{"compound": "monoclinic FMnS5", "space_group": "C2, No. 5", "method": "SCAN+rVV10", "density of states within about 0.2 eV of the Fermi energy [states/eV per atom]": 0.281, "spin polarisation in the vicinity of the Fermi level [%]": 28.25, "maximum spin magnetic moment on a single atom [μB]": 3.934}
{"compound": "monoclinic As2Ca2O10U", "space_group": "C2/m, No. 12", "method": "PBEsol", "remark": "without LO-TO splitting", "ω_max(Γ) [cm^-1]": 902}